Simulation summary

V_O near the a-SiO₂/a-InGaZnO₄ interface, 4.2 Å from interface 1 in a-InGaZnO₄, coordinated by 1 Ga and 2 In | TASK (remark: one site in one model; the glass itself may hold the carrier; a nearby site is lower; a lower state of another sort isn't counted; not converged with the cell's size; a lower structure may be missing; the same calculation in HSE06 missed its lab check) | (+2/0) charge transition level above the a-InGaZnO₄ VBM 1.85 eV
missing O atom with N added, near the boundary of amorphous Al₂O₃ on amorphous InGaZnO₄, in the amorphous InGaZnO₄, 1.6 Å away from interface 2 | HSE (remark: one site in one model; a metastable level; includes a wider rearrangement of the stack; this method missed its lab check) | (+2/+1) charge transition level above the a-InGaZnO₄ VBM 1.55 eV